First-principles data

With SG4, we obtain for the (001) surface of In2SnO5 (Cmcm) (15.7 Å film) (remark: doubtful: it includes the strain energy of another functional's geometry) a surface energy per unit area of 1.1 J/m2.
Calculations on a (100) slab of tetragonal LaCoNiAs₂ (I-4m2) (8.1 Å film) with GGA-PBEsol yield a surface energy per unit area of 1.2 J/m2.
With HSE06, we obtain for a (100) slab of tetragonal Zn₃SSe₂ (I-4m2) (5.9 Å film) a surface energy per unit area of 0.4 J/m2.
Calculations on a (100) slab of monoclinic W₅Ag₂ (C2/m) (9.2 Å film) with EAM (force field) yield a surface energy per unit area of 0.9 J/m2.
With HSE06, we obtain for a (100) slab of orthorhombic BaEu₂NiO₅ (Immm) (3.8 Å film) (remark: doubtful: it includes the strain energy of another functional's geometry) a surface energy per unit area of 1.0 J/m2.
With BEEF-vdW, we obtain for a (100) slab of tetragonal CaMgIn (P4/nmm) (8.9 Å film) a surface energy per unit area of 0.7 J/m2.
With HSEsol, we obtain for a (100) slab of tetragonal YRh₂B₂C (I4/mmm) (9.4 Å film) (remark: doubtful: it includes the strain energy of another functional's geometry) a surface energy per unit area of 2.2 J/m2.
Calculations on a (110) slab of tetragonal CdSn₃Te₄ (P4/mmm) (6.2 Å film) with r²SCAN yield a surface energy per unit area of 0.2 J/m2.
With MS0, we obtain for the (100) surface of LaIrGe2Si (I4mm) (8.8 Å film) (remark: doubtful: it includes the strain energy of another functional's geometry) a surface energy per unit area of 1.2 J/m2.
Calculations on a (100) slab of tetragonal Rh₄Zn₃Sb (I4/mmm) (10.8 Å film) with GGA-PBEsol yield a surface energy per unit area of 1.6 J/m2.
Calculations on a (11-20) slab of rhombohedral PbSnSe₂ (R-3m) (6.4 Å film) with HISS (remark: doubtful: it includes the strain energy of another functional's geometry) yield a surface energy per unit area of 0.5 J/m2.
With MACE-MPA-0 (machine-learned potential), we obtain for the (110) surface of NiTaO4 (I41md) (11.6 Å film) a surface energy per unit area of 0.8 J/m2.
With r²SCAN, we obtain for a (010) slab of orthorhombic ScPtGaAl (Cmc2₁) (9.7 Å film) a surface energy per unit area of 1.5 J/m2.
With MACE-MPA-0 (machine-learned potential), we obtain for a (110) slab of orthorhombic HfTi₂Se (Cmcm) (9.9 Å film) a surface energy per unit area of 1.5 J/m2.
With optB88-vdW, we obtain for a (10-11) slab of rhombohedral AuCu₂Sn₄ (R-3m) (11.2 Å film) (remark: doubtful: it includes the strain energy of another functional's geometry) a surface energy per unit area of 0.8 J/m2.
With MACE-MPA-0 (machine-learned potential), we obtain for a (010) slab of orthorhombic ScZr₅Rh₆ (Cmmm) (6.9 Å film) a surface energy per unit area of 1.4 J/m2.
Calculations on a (010) slab of triclinic Pt₇Cu₄ (P-1) (4.6 Å film) with GGA-PBEsol yield a surface energy per unit area of 2.2 J/m2.
Calculations on a (100) slab of orthorhombic Ag₃CuIn (Pnma) (10.5 Å film) with GGA-PBEsol yield a surface energy per unit area of 1.2 J/m2.
With PET-OMat-S (machine-learned potential), we obtain for the (110) surface of Mg3ZrPt2 (Pmc21) (11.2 Å film) a surface energy per unit area of 1.3 J/m2.
With GAM, we obtain for a (010) slab of triclinic Pb₂CdS₂Se (P1) (8.4 Å film) (remark: doubtful: it includes the strain energy of another functional's geometry) a surface energy per unit area of 0.2 J/m2.
With MS-PBEl, we obtain for a (110) slab of cubic YAg₂In (Fm-3m) (7.3 Å film) (remark: doubtful: it includes the strain energy of another functional's geometry) a surface energy per unit area of 1.0 J/m2.
Calculations on a (100) slab of perovskite NaOsO₃ (10.7 Å film) with TM (remark: doubtful: it includes the strain energy of another functional's geometry) yield a surface energy per unit area of 1.4 J/m2.
Calculations on a (100) slab of tetragonal HfRh₂Al₅ (I4/mmm) (10.1 Å film) with HSE06 (remark: doubtful: it includes the strain energy of another functional's geometry) yield a surface energy per unit area of 2.0 J/m2.
Calculations on the (101) surface of Ba4SnP (P4/mmm) (13.7 Å film) with r2SCAN+SOC (remark: doubtful: it includes the strain energy of another functional's geometry) yield a surface energy per unit area of 0.4 J/m2.
With AM05, we obtain for a (110) slab of chalcopyrite zinc tin nitride (6.7 Å film) (remark: doubtful: it includes the strain energy of another functional's geometry) a surface energy per unit area of 1.7 J/m2.
With PET-OMat-S (machine-learned potential), we obtain for a (110) slab of tetragonal Zr₂PdGa (P4/mmm) (6.4 Å film) a surface energy per unit area of 1.4 J/m2.
With GGA-PBEsol, we obtain for the (010) surface of Hf2ZrIn3 (Cmmm) (13.1 Å film) a surface energy per unit area of 1.5 J/m2.
With r²SCAN, we obtain for the (11-20) surface of RbKZn2P2 (P-3m1) (10.1 Å film) a surface energy per unit area of 0.5 J/m2.
Calculations on a (010) slab of monoclinic ordered W₀.₅Mo₀.₅Si₀.₅Ge₁.₅ (Cm) (6.5 Å film) with r²SCAN yield a surface energy per unit area of 2.3 J/m2.
Calculations on the (100) surface of Sc3SeS2 (Immm) (7.4 Å film) with r²SCAN yield a surface energy per unit area of 1.0 J/m2.
With r²SCAN, we obtain for a (110) slab of tetragonal ordered Hf₀.₂₅Zr₀.₅Ti₀.₂₅N (P4mm) (9.0 Å film) a surface energy per unit area of 1.5 J/m2.
With GGA-PBEsol, we obtain for a (001) slab of cubic SrRhAs (P2₁3) (9.7 Å film) a surface energy per unit area of 1.1 J/m2.